H(i)–H(i) in beta-Si3N4 (charge -1, spin 1/2, about Cs symmetry, nucleus: Si with 4 N at 1.71 to 1.74 Å, 5.58 Å from the atom with the most spin) was studied in PBEsol on HSE06 geometries (remark: this charge is never the stable one), where its local spin population from Voronoi analysis equals 0.004 electrons.
The etch step CH3F(g) → CH3 (on 1 O) + F (on 1 Zr) (CH3F breaking its C-F bond) on clean m-ZrO2(-111) (A = 1.33 nm² per surface cell) was studied in r2SCAN+rVV10, where its Bader charge of the reacting Zr at the TS equals 2.71 e, its Bader charge of the reacting O at the TS equals -1.19 e, its Bader charge of the reacting C at the TS equals 0.17 e and its Bader charge of the reacting F at the TS equals -0.68 e.
Within r2SCAN + T-matrix and Boltzmann transport, Gd(Mg) in B1 MgO (charge state +1, free-carrier scattering neglected, defect concentration 1 × 10²⁰ cm⁻³) (remark: this method missed its lab check on dopants that give free carriers) is found to have a lattice thermal conductivity κ_L at 300 K in the mass-only approximation for defect scattering of 42.5 W/m·K.
Within r2SCAN+rVV10, monoclinic P21/c Hf0.5Zr0.5O2 with 3.12% cation-site Zn doping and 1.56% of O sites vacant for charge compensation (polar-phase (111) in-plane lattice, ε_∥ = 0%, this phase in its lowest-energy epitaxial orientation, single quasirandom Zr16Hf15ZnO63 supercell) (remark: the monoclinic phase is strongly distorted) is found to have a Z*(Zn), mean of 2.45 e, a Z*(Hf), mean of 5.22 e, a Z*(Zr), mean of 5.28 e and a Z*(O), mean of -2.62 e.
the P-doped Σ17(410)[001] symmetric tilt grain boundary in fcc Cu (area per solute atom of 0.79 nm²) was studied in DFT-PBEsol (remark: the same calculation in r2SCAN missed its lab check), where its ΔE_seg for the most stable segregation site, bulk Cu substitutional reference (negative = attractive) equals -0.72 eV.
a free-standing Hf0.5Zr0.5O2 slab (parent phase: tetragonal P42/nmc, orientation: (001), cation layers: 6) (Miller indices referred to a 3.6 × 3.6 × 5.2 Å cell, alternating Hf and Zr planes, 3 H2O adsorbed per 26 Å² cell on each surface) was studied in r2SCAN+rVV10 (remark: not checked against measurements; the film left that phase as it relaxed, and what it became depends on the search; some molecules are loosely bound and turn easily; sensitive to the arrangement of H; the k-mesh can miss a band edge), where its ionisation energy (mean of both faces) equals 6.51 eV, its average electron affinity (EA) of the top and bottom surfaces equals 1.99 eV and its calculated band gap (counting any surface states) equals 4.52 eV.
the ionizing electron–RuF(OH) collision producing RuF + OH⁺ + 2e in the gas phase was studied in CCSD(T)//ωB97X-D3(BJ) (remark: not checked against measurements), where its thermochemical threshold at 0 K equals 17.19 eV.
Within ωB97X-D3(BJ), gaseous YCl2Br (name: bromodichloroyttrium) is found to have a net atomic charge of yttrium in the Hirshfeld scheme of 0.84 e, a Hirshfeld charge on each Cl atom of -0.29 e and a net atomic charge of bromine in the Hirshfeld scheme of -0.27 e.
Within r2SCAN+rVV10, wz-ZnO with a cation-site Mg concentration of 66.7% (biaxially strained (+1%) (0001) film, single Mg32Zn16O48 SQS, coherent polarization reversal through the layered hexagonal phase) (remark: not checked against measurements) is found to have a ferroelectric switching barrier of 78.5 meV per formula unit and an energy difference between the reversed and initial states at fixed dopant positions of -0.2 meV per formula unit.
the reaction Al(CH3)Br* → AlBr* + CH3* on Mo(111) was studied in rev-vdW-DF2 (remark: this method puts whole depositions too far uphill), where its reaction energy at infinite separation of the adsorbed species equals -0.06 eV.
Tricarbonyl(trimethylenemethane)ruthenium adsorbed on a full inhibitor layer of benzotriazole (bound by benzotriazole + OH* → C6H4N3* + H2O; 2.1 per nm²) on amorphous SiO2 with 4.1 OH per 100 Å² of surface (supercell area 1.45 nm², p_gas = 10 Pa) was studied in transition-state theory on optB88-vdW//r2SCAN+rVV10 (remark: not checked against measurements; one patch of a glass that a learned potential made; the slab has a lower form; with estimated vibrations), where its log₁₀ of the equilibrium fractional surface coverage of the undissociated molecule at 250 °C, reactions excluded equals -4.3.
the gas-phase insertion SiCl4 + SiCl2 → Si2Cl6 was studied in PW6B95-D3(BJ)//ωB97X-D3(BJ) (remark: the same calculation in ωB97M-V missed its lab check on activation energies), where its ΔH‡(298 K) relative to separated reactants on the singlet surface equals 42.8 kJ/mol.
the first intermediate of Si-N bond cleavage by OH⁻ in the silicon nitride cluster model Si(NHSiH3)3-NH2 in aqueous solution (3 further explicit waters, etchant at 1 mol/L, associative path; at this point: adduct) was studied in ωB97M-V/SMD//B3LYP-D4, where its Si-N WBO (bond to leaving group) equals 0.69, its charge of the central Si in Knizia's intrinsic atomic orbital scheme equals 1.68 e, its leaving N atom charge (IAO) equals -0.99 e and its Si–O Wiberg index for the newly created bond equals 0.46.
Si(P) in zincblende InP in F-43m (most stable geometry for each charge state) was studied in hybrid DFT (HSE06), where its thermodynamic transition level ε(0/-1) relative to the valence band maximum at a hydrostatic volumetric strain of -1.5% equals 0.170 eV, its thermodynamic transition level ε(0/-1) relative to the valence band maximum at a hydrostatic volumetric strain of +1.5% equals 0.178 eV, its charge transition level ε(0/-1) relative to the VBM at -2% biaxial strain in the (001) plane, most favorable defect orientation equals 0.159 eV, its charge transition level ε(0/-1) relative to the VBM at +2% biaxial strain in the (001) plane, most favorable defect orientation equals 0.118 eV, its Fermi level above E_V at which the stable charge state changes between 0 and -1, for the lowest-energy defect orientation at -1% strain under uniaxial stress along [110] equals 0.162 eV and its Fermi level above E_V at which the stable charge state changes between 0 and -1, for the lowest-energy defect orientation at +1% strain under uniaxial stress along [110] equals 0.160 eV.
The etch step (*Si)Si(OH)3 + H2O(g) + H2O(g) → *SiH + H2O(g) + Si(OH)4(g) (H2O breaking the last Si-Si back bond, with a second H2O as the proton's relay; once the site has reacted with 2 H2O) on hydrogen-terminated silicon (111) with one Si-H bond per top-layer atom (1.15 nm² slab model) was studied in HSE06-D3(BJ)//r2SCAN+rVV10 (remark: r2SCAN+rVV10 missed its lab check on barriers), where its activation barrier (from an intermediate) equals 1.38 eV and its ΔE_TS vs. isolated reactants equals 0.22 eV.
gaseous Ru(allyl)I(CO)3 (name: (allyl)tricarbonyliodoruthenium) was studied in ωB97M-V//ωB97X-D3(BJ), where its contribution of ruthenium 4d atomic orbitals to the molecular orbital holding the excess electron in the rearranged anion equals 40 %, its contribution of carbon 2p atomic orbitals to the molecular orbital holding the excess electron in the rearranged anion equals 24 %, its contribution of carbon 2s atomic orbitals to the molecular orbital holding the excess electron in the rearranged anion equals 12 %, its contribution of iodine 5p atomic orbitals to the molecular orbital holding the excess electron in the rearranged anion equals 8 %, its contribution of oxygen 2p atomic orbitals to the molecular orbital holding the excess electron in the rearranged anion equals 8 % and its part of the additional electron's orbital in the structurally rearranged anion not attributable to the isolated atoms' occupied shells equals 7 %.